1. 3C-SiC (F-43m, No. 216), point defect Cl_C: r2SCAN with HSE06 band edges (remark: an unsure finite-size correction) (2+/3+) level relative to the valence band maximum 1.45 eV, (2+/3+) level's depth below the conduction band minimum 0.78 eV
2. the aqueous conversion of [Bi(C3H4N2)(H2O)7]³⁺ (dodecahedral, singlet, ligand bound by 1 ring N, protonated at ring N) to [Bi(C3H4N2)(H2O)8]³⁺ (capped square antiprismatic, singlet, ligand bound by 1 ring N, protonated at ring N), balanced by liquid water; ligand, in any protonation state: pyrazole: r2SCAN-D4/SMD//B3LYP-D4 with no outer waters (remark: not checked against measurements) standard-state Gibbs free energy change (25 °C) 9.4 kJ mol⁻¹
3. short-circuited ZrB2(0001)/Al0.67Sc0.33N(0001)/ZrB2(0001) capacitor with a wurtzite film and Zr-terminated electrodes, 8 cation monolayers, alloy ordered with zigzag chains of the minor cation, misfit taken up by straining the AlB2-type ZrB2, atomically abrupt interfaces, no domain walls: LDA on r2SCAN+rVV10 geometries (remark: not checked against measurements; carriers spilled into the film in r2SCAN+rVV10, so barriers and fields reflect a pinned band edge, not the interface) out-of-plane E-field in the film (negative if depolarizing) 7.3 MV/cm
4. H-transfer step from adsorbed CHCHCHCCH to the Ru(10-11) surface, CHCHCHCCH* → CHCCHCHC* + H*: harmonic transition-state theory on rev-vdW-DF2 (remark: this method missed its lab check on barriers) base-10 logarithm of the forward reaction rate constant in s⁻¹ at 200 °C 10.4, base-10 logarithm of the forward reaction rate constant in s⁻¹ at 300 °C 10.9, base-10 logarithm of the forward reaction rate constant in s⁻¹ at 400 °C 11.3, base-10 logarithm of the per-site reverse rate constant in s⁻¹ at 300 °C and unit coverages 6.6
5. rock-salt BiLu, r2SCAN lattice parameters and atomic positions: HSE06 + Boltzmann transport with a constant mean free path (remark: the same calculation in r2SCAN missed its lab check; without dispersion, so weakly bound layers or chains may lie too far apart; the mean Hall coefficient's sign depends on the scattering that is assumed) ordinary RH at 295 K (low-field limit, negative if electron-like) -12.0 ×10⁻¹⁰ m³/C
6. F2 adsorbed on the clean C54 TiSi2(001) surface, coverage 0.64 per nm², reacted: split into 2 × F (on Ti), 1 F-F bond opened: r2SCAN+rVV10 (remark: the thin slab distorts; the surface is metastable, as it has a lower form) shortest adsorbate–surface F–Ti distance 1.80 angstrom
7. gas-phase reaction Al(OtBu)3 + H2S → Al(OtBu)2(SH) + tBuOH: transition-state theory on CCSD(T)//PBE0-D3(BJ) (remark: not checked against measurements; the saddle lies below the separated products; the reactants first form a complex; the barrier from the reactants' complex may be much higher) log10(k′/s⁻¹), with k′ the pseudo-first-order rate constant at 100 Pa co-reactant and 200 °C 4.2, log10(k′/s⁻¹), with k′ the pseudo-first-order rate constant at 100 Pa co-reactant and 300 °C 3.9, log10(k′/s⁻¹), with k′ the pseudo-first-order rate constant at 100 Pa co-reactant and 400 °C 3.7
8. hydrogen interstitial (H_i) in amorphous In-Ga oxide with In:Ga = 3:1: hybrid DFT (HSE06) (remark: a learned potential made the glass; not checked against measurements; in r2SCAN it would probably ionise first at some sites) std. dev. of the lowest single-hop energy barrier over sites, H migration among metal sites, charge state -1 0.33 eV
9. LuPt2Si2 (I4/mmm), r2SCAN structure: LAK + Boltzmann transport with a constant mean free path (remark: the same calculation in r2SCAN missed its lab check) apparent carrier concentration from the magnitude of the mean Hall coefficient at 295 K 4.36 ×10²² cm⁻³, Hall mobility per nm of mean free path at 295 K 1.27 cm²/(V s)
10. HfSiO4 (I41/amd), vacancy of O, net spin 0 μB at charge +2 and 1 μB at charge +1: HISS (remark: one charge is never the lowest (negative U); one vibration describes it poorly; such values missed their lab check) Huang-Rhys parameter for charge state +2, from the relaxed geometry of charge state +1 40, energy of the effective phonon mode at charge +2, 1D configuration coordinate for the +2/+1 transition 70 meV, Huang-Rhys parameter for charge state +1, from the relaxed geometry of charge state +2 46, energy of the effective phonon mode at charge +1, 1D configuration coordinate for the +2/+1 transition 44 meV, FWHM at 0 K of the luminescence from electron capture by a centre of charge +2 0.41 eV, PL FWHM (0 K, hole capture, initial charge +1) 0.59 eV
11. non-crystalline SiO2 with 4.1 surface OH groups per square nanometer, H2 adsorbed on a full inhibitor layer of (dimethylamino)trimethylsilane (bound by SiMe3(NMe2) + H* → SiC3H9* + C2H7N; 2.8 per nm²), lateral cell area: 1.45 nm²: r2SCAN+rVV10 (remark: one patch of a glass that a learned potential made; the slab has a lower form) smallest adsorbate–substrate H–H separation 2.66 angstrom, net Bader charge of the adsorbed molecule 0.00 e
12. cuprite Cu2O, point defect Cr_Cu: r2SCAN with HSE06 band edges (remark: spin-orbit coupling matters here, and is left out; less sure for a partly filled d or f shell; this method missed its lab check) (0/+) level relative to the valence band maximum 1.01 eV, (0/+) level's depth below the conduction band minimum 1.02 eV
13. neutral P atom interacting with a neutral Fe atom in vacuum, lowest state found, E_int/Vnn, with Vnn the nuclear repulsion energy: scalar-relativistic r2SCAN (remark: not checked against measurements) screening function at an interatomic distance of 0.2 Å 0.266, screening function at an interatomic distance of 0.25 Å 0.212, screening function at an interatomic distance of 0.3 Å 0.166, screening function at an interatomic distance of 0.35 Å 0.132, screening function at an interatomic distance of 0.4 Å 0.105, screening function at an interatomic distance of 0.45 Å 0.0852
14. an isolated pair of neutral Li and Mg atoms, lowest electronic state found, relative to the separate atoms: scalar-relativistic PBE0 (remark: not checked against measurements) energy relative to the separated atoms at R = 0.25 Å 587.3 eV, energy relative to the separated atoms at R = 0.3 Å 413.0 eV, energy relative to the separated atoms at R = 0.35 Å 308.8 eV, energy relative to the separated atoms at R = 0.4 Å 238.7 eV, energy relative to the separated atoms at R = 0.45 Å 184.9 eV, energy relative to the separated atoms at R = 0.5 Å 142.8 eV
15. rutile-phase TiO2 containing 2 Bi in place of Ti and 1 vacant O site per 12 formula units, most stable configuration found, fully relaxed, Pm symmetry, ideal rutile axes, a ≤ b: PBEsol on r2SCAN+rVV10 geometries (remark: this method missed its lab check; the rutile cell is partly reconstructed; the rutile cell can't hold a distortion that may lower it; its symmetry isn't settled) ε∞ along a 6.51, ε∞ (E ∥ b) 6.51, c-axis electronic dielectric constant 7.18
16. Ruddlesden-Popper Sr3Ti2O7 with 2 La for Sr and 2 Sc for Ti in 2 formula units, lowest arrangement found, stress-free, space group P-1, the ideal Ruddlesden-Popper cell's axes a ≤ b: DFT-PBEsol (remark: the same calculation in r2SCAN+rVV10 missed its lab check) polar soft-mode frequency ωSM along a 121 cm-1, soft-mode frequency ωs in the b direction 121 cm-1, frequency of the soft mode polarized along c 141 cm-1, relative weight of the soft mode in the phonon part of the permittivity (E ∥ a) 0.33, soft-mode share of the b-axis lattice permittivity 0.23, fraction of the c-axis ionic permittivity due to the soft mode 0.13
17. Hf0.5Zr0.5O2 in the tetragonal P42/nmc structure with Gd replacing 12.5% of the cations, charge-balanced by vacancies on 3.12% of the O sites, in-plane lattice fixed to the polar phase's (111) plane at -2% biaxial strain, most stable orientation of this phase, one Hf14Zr14Gd4O62 special quasirandom structure: HSE06 on r2SCAN+rVV10 geometries (remark: not checked against measurements; the tetragonal cell is distorted, and is tetragonal only on average; nearer to cubic than to tetragonal; 4f levels left out) calculated VBM–CBM gap (counting any defect levels) 5.63 eV
18. monoclinic HfO2(001) after amination, with bridge-bonded NH2 at 3.8 nm⁻² and bridge-bonded OH at 3.8 nm⁻², surface Hf atom (bonded to 5 O and N, and to Br of the adsorbate; 1.2 Å below the adsorbate-free surface's top heavy atom) beside reacted HBr (split into Br (on Hf) and H (on O)), at a coverage of 0.95/nm²: r2SCAN on r2SCAN+rVV10 geometries (remark: the surface is metastable, as it has a lower form; other products may be lower) Bader atomic charge q(Hf) in the electronic ground state 2.58 e, q_Bader(Hf) with the core hole (hole charge included) 2.69 e
19. gas-phase dissociative electron attachment e⁻ + Si(SiMe3)F3 → Si(SiMe3)F2 + F⁻: PBE0-D3(BJ)//ωB97X-D3(BJ) (remark: not checked against measurements) reaction threshold energy from thermochemistry at 0 K 3.36 eV
20. ZrHfO4 (Pc, No. 7), point defect V_O, ferroelectric orthorhombic phase with alternating (001) planes of Hf and Zr, q = +2, at the O site neighboring 2 Hf at 2.04–2.14 Å and 1 Zr at 2.17 Å: DFT (r2SCAN) (remark: such values missed their lab check) defect-induced change in the 1s binding energy of one oxygen atom 2.2 Å from the center of the defect (initial-state model, relative to the perfect crystal) 0.64 eV, defect-induced change in the 1s binding energy of one oxygen atom 2.4 Å from the center of the defect (initial-state model, relative to the perfect crystal) 0.67 eV, defect-induced change in the 1s binding energy of one oxygen atom 2.5 Å from the center of the defect (initial-state model, relative to the perfect crystal) 0.56 eV, initial-state O 1s core-level binding-energy shift relative to the perfect crystal (single atom 2.6 Å from the defect center, lower value of the 2 inequivalent sites at that distance) 0.36 eV, initial-state ΔEB(O 1s) w.r.t. perfect crystal (one atom at r = 2.6 Å from defect center, higher-valued of 2 site types at this r) 0.43 eV, initial-state O 1s core-level binding-energy shift relative to the perfect crystal (single atom 2.8 Å from the defect center, lower value of the 2 inequivalent sites at that distance) 0.26 eV
21. gas-phase reaction TaF4(NCO) → TaF4 + NCO: a collision-limit estimate on ωB97M-V//PBE0-D3(BJ) (remark: not checked against measurements) upper limit of log10 k∞ (k∞ in s⁻¹) at 200 °C -29.0, upper limit of log10 k∞ (k∞ in s⁻¹) at 300 °C -20.6, upper limit of log10 k∞ (k∞ in s⁻¹) at 400 °C -14.7
22. gas-phase dissociative ionization e⁻ + WOCl4(NCMe) → WOCl4 + MeCN⁺ + 2 e⁻, NCMe: acetonitrile: B2GP-PLYP-D3(BJ)//ωB97X-D3(BJ) (remark: not checked against measurements) reaction threshold energy from thermochemistry at 0 K 12.85 eV
23. gas-phase dissociative ionization e⁻ + (SiMeCl2)2 → CH3SiCl2SiCl2 + CH3⁺ + 2 e⁻, parent molecule: 1,1,2,2-tetrachloro-1,2-dimethyldisilane: r2SCAN-D4//ωB97X-D3(BJ) (remark: not checked against measurements) reaction threshold energy from thermochemistry at 0 K 13.66 eV
24. otherwise bare RuO2(110) slab with adsorbed methanol, 0.85 intact molecules per nm²: rev-vdW-DF2 (remark: the same calculation in r2SCAN+rVV10 missed its lab check) adsorption energy (negative if bound) -1.57 eV